DFT results

r²SCAN gives Re segregated at the Σ9 (221)[1-10] symmetric tilt grain boundary in bcc Mo (Mo substitutional site, 2.2 Å off the boundary plane, 1 solute/0.89 nm²) (remark: this method missed its lab check) an E_seg relative to a substitutional site in bulk Mo (negative if bound) of -0.22 eV.